| Crystal | Space group | Functional | N_3d(E$_F$) of Ti in states/(eV·Ti atom) | N_3d(E$_F$) of V in states/(eV·V atom) | N_2p(E$_F$) of C in states/(eV·C atom) | N_3p(E$_F$) of P in states/(eV·P atom) |
|---|---|---|---|---|---|---|
| TiVCP | P-3m1 | r²SCAN | 0.45 | 0.45 | 0.033 | 0.079 |